DFT results

Task: estimate the PBEsol result for Li substituting for Al (Li_Al) in sapphire (aluminum(III) oxide) (q = -2).
Answer: Li–O interatomic distance (3 closest O neighbours) 1.91 angstrom, Li–O stretching force constant for the 3 nearest O neighbors 2.1 eV/Å², d(Li–O) for the 4th–6th nearest O atoms 2.17 angstrom and Li–O stretching force constant for the 4th to 6th nearest O atoms -0.6 eV/Å²